| compound | symmetry | case | functional | remark | result |
|---|---|---|---|---|---|
| PdNi | C2/m | - | MEAM (force field) | - | isotropic shear modulus μ (Hill approximation) 61.50 GPa; Hill Young's modulus EH 166.3 GPa; νH 0.352; polycrystalline P-wave velocity 5.067 km s⁻¹; aggregate shear-wave velocity VS 2.420 km s⁻¹; elastic-constant Debye temperature TD 344.1 K |
| Pb₃HfTi₂O₉ | P4mm | - | SevenNet-l3i5 (machine-learned potential) | doubtful: it relaxed to a cell whose proportions differ from the given one's by over 8% | isotropic shear modulus μ (Hill approximation) 25.60 GPa; Hill Young's modulus EH 66.75 GPa; elastic stiffness coefficient c11 194.0 GPa; elastic stiffness coefficient c12 85.79 GPa; elastic stiffness coefficient c13 60.58 GPa; elastic stiffness coefficient c33 33.98 GPa |
| Sc3GaN4 | P4/mmm | on the lattice of Sc3InN4 | DFT-PBEsol | - | isotropic shear modulus μ (Hill approximation) 123.2 GPa; Hill Young's modulus EH 293.1 GPa; elastic stiffness coefficient c11 358.7 GPa; elastic stiffness coefficient c12 26.19 GPa; elastic stiffness coefficient c13 101.0 GPa |
| Hf₆CN₅ | C2/m | - | PET-OMAD-S (machine-learned potential) | - | isotropic shear modulus μ (Hill approximation) 162.6 GPa; Hill Young's modulus EH 403.8 GPa; νH 0.242; polycrystalline P-wave velocity 5.869 km s⁻¹; aggregate shear-wave velocity VS 3.425 km s⁻¹; elastic-constant Debye temperature TD 500.9 K |